Computed values

- Mo substituting for Ni at the (101) twin boundary in MnP-type NiSi, 0.99 solute atoms per nm²: LDA (remark: a lower structure may exist; the functionals differ on the solute's moment) μ(Mo solute) 0.00 μB